{"compound": "TiSiC2(11-20) surface", "space_group": "P3m1", "system": "8.0 Å thick film", "method": "PW91", "remark": "doubtful: it includes the strain energy of another functional's geometry", "surface energy [J/m²]": 1.9}
{"compound": "Ag3AuS2(0001) surface", "space_group": "R32", "system": "5.5 Å thick film", "method": "MACE-MPA-0 (machine-learned potential)", "surface energy [J/m²]": 0.6}